DFT results

- Hf3Zr3PdBi2 (P-62m): PBEsol phonon-limited resistivity along the most conductive direction at 300 K 20.05 micro-ohm cm, ratio of the largest to the smallest principal resistivity 8.01, phonon contribution to the electrical resistivity at 77 K (Ziman formula) 9.02 micro-ohm cm, temperature coefficient of resistivity (TCR) due to electron-phonon scattering at 300 K 0.351 % per K, electron mean free time in the Drude model at 300 K 9.9 fs, unscreened plasma energy ħω_p calculated with the PBEsol functional 3.20 eV
- ZnBr2 (I-42d), temperature: 300: Boltzmann equation in PET-MAD, on a structure that the potential relaxed and DFT didn't off-diagonal share of the lattice thermal conductivity at 300 K in an MLIP-based BTE calculation 9 %, τ$_{4ph}$⁻¹/τ$_{tot}$⁻¹ for heat-carrying phonons at T = 300 K (machine-learned potential, Boltzmann equation) 27 %, phonon mean-free-path at a normalised accumulated thermal conductivity of 0.5 at 300 K (Peierls–Boltzmann equation, ML interatomic potential) 8.5 nm
- GaSbO4 (I41md): HSE06 computed E$_{gap}$ 2.94 eV
- AuAgBa$_2$P$_2$ (P$\bar{6}$m2): r2SCAN+rVV10 volume per atom 25.5 A^3/atom
- Bi$_2$Zn$_2$LiK (P$\bar{3}$m1), temperature: 300, doping: 20: scattering in proportion to the density of states in r2SCAN with spin-orbit coupling Seebeck coefficient at 300 K and an electron concentration of 10²⁰ cm⁻³ with a scattering rate proportional to the density of states -2 μV K⁻¹, p-type Seebeck coefficient S (10²⁰ cm⁻³, 300 K, DOS-proportional scattering) -79 μV K⁻¹
- NaKSiF$_6$ (F$\bar{4}$3m): r²SCAN net magnetization 0.00 μ_B/atom
- BaNa$_4$Te$_2$ (R$\bar{3}$m): r2SCAN+rVV10 exfoliation energy (E$_{exf}$) 39.2 meV Å⁻²
- KTa3O5F6 (R32): r²SCAN E$_{form}$ -3.31 eV atom⁻¹